First-principles data

Formula; Symmetry; Method; Result
Na2InPuTe4; No. 10; r²SCAN+rVV10; "tellurium 5s occupation number per atom 1.7; band center ε_5s − E_F of occupied Te states -10.72 eV; tellurium 5p occupation number per atom 4.6; band center ε_5p − E_F of occupied Te states -2.17 eV"
Sr2CaNbO6; P21/c; r2SCAN; "niobium 4d occupation number per atom 2.5; band center ε_4d − E_F of occupied Nb states -3.10 eV; oxygen 2p occupation number per atom 5.1; band center ε_2p − E_F of occupied O states -1.54 eV"
Bi12RuO20; No. 197; r2SCAN; "oxygen 2p occupation number per atom 5.0; band center ε_2p − E_VBM of occupied O states -4.26 eV"
La4RuCl5; No. 12; r²SCAN+rVV10; "lanthanum 5d occupation number per atom 1.8; band center ε_5d − E_F of occupied La states -2.83 eV; lanthanum 4f occupation number per atom 0.2; band center ε_4f − E_F of occupied La states -2.79 eV; ruthenium 4d occupation number per atom 7.2; band center ε_4d − E_F of occupied Ru states -2.37 eV"
In2Ga6Sn; No. 164; r2SCAN; "indium 5s occupation number per atom 1.4; band center ε_5s − E_F of occupied In states -3.80 eV; indium 5p occupation number per atom 1.3; band center ε_5p − E_F of occupied In states -4.03 eV; gallium 4s occupation number per atom 1.2; band center ε_4s − E_F of occupied Ga states -5.66 eV"
Sc; Fm-3m; r2SCAN; "scandium 3d occupation number per atom 1.8; band center ε_3d − E_F of occupied Sc states -0.95 eV"
C16H15ClN2O2S; P-1; r²SCAN+rVV10; "carbon 2p occupation number per atom 2.7; band center ε_2p − E_VBM of occupied C states -4.60 eV; hydrogen 1s occupation number per atom 0.6; band center ε_1s − E_VBM of occupied H states -5.50 eV; oxygen 2p occupation number per atom 4.8; band center ε_2p − E_VBM of occupied O states -3.78 eV"
Ca2Ag3Sn2; No. 12; r2SCAN; "silver 4d occupation number per atom 9.8; band center ε_4d − E_F of occupied Ag states -5.07 eV; tin 5s occupation number per atom 1.7; band center ε_5s − E_F of occupied Sn states -7.39 eV; tin 5p occupation number per atom 3.6; band center ε_5p − E_F of occupied Sn states -2.36 eV"